Q: What does r²SCAN give for Li2SiS3 (Cmc21) (at 8 GPa)?
A: The static dielectric constant ε0 is 6.3.